We ran r2SCAN on ZrNiAg2 intermetallic (space group Pmma) and found that its formation energy is -0.18 eV per atom.